Simulation summary

According to HSE06, a C atom occupying an O lattice site next to a Ta atom occupying a Hf lattice site (CO–TaHf) in monoclinic hafnia in P2_1/c, #14 (lowest formation energy configuration for each q) (remark: not checked against measurements) has a relaxation volume in charge state -2 with the Fermi level at the valence band maximum of 5.3 Å^3 and an Ω_rel for q = -2 with EF at the conduction-band minimum of 5.2 Å^3.